formula, space group, method, r2SCAN-calculated gap including spin-orbit effects [eV]
Ba4SrSn5O15, R-3m, r2SCAN with spin–orbit coupling, 1.68